First-principles data

Task: estimate the rev-vdW-DF2 result for CH₃C overlayer on Co(0001) (0.85 nm² cell) (remark: not checked against measurements).
Answer: mean formation energy per adsorbate (9.4 per nm², against CH4(g) and H2(g)) 1.50 eV and mean formation energy per adsorbate (10.6 per nm², against CH4(g) and H2(g)) 1.72 eV